Task: estimate the PBEsol on HSE06 geometries result for Zr on La's site next to interstitial O in hexagonal La2O3 (P-3m1) (charge +2, spin 1/2, about C1 symmetry, nucleus: La with 7 O at 2.34 to 2.74 Å, 4.76 Å from the atom with the most spin) (remark: the isotropic part lacks core polarization).
Answer: isotropic HFCC for lanthanum-139 8.84 MHz and anisotropic ¹³⁹La hyperfine coupling constant b (A∥ = a + 2b) 5.47 MHz